First-principles data

[PET-MAD-S 1.6 (machine-learned potential)] CdHfMoO6 in P312, no. 149: elastic stiffness c44 = 32.73 GPa, isotropic Poisson ratio (VRH) = 0.338, speed of sound (longitudinal, polycrystalline) = 5.171 km s⁻¹, shear sound speed (polycrystalline) = 2.560 km s⁻¹, Debye temperature (elastic) = 366.3 K
[DFT-PBEsol] W2TiVSe8 in Cmm2: formation energy = -0.46 eV atom⁻¹
[DFT-r2SCAN] In3Al3PAs5 in P3m1, no. 156: GH = 36.39 GPa, modulus of elasticity (Hill average) = 92.68 GPa, elastic stiffness c11 = 122.8 GPa, elastic stiffness c12 = 43.40 GPa, elastic stiffness c13 = 36.28 GPa
[SevenNet-l3i5 (machine-learned potential)] ordered Hf1.5Zr0.5N in Immm, no. 71: volume per atom = 15.8 A^3/atom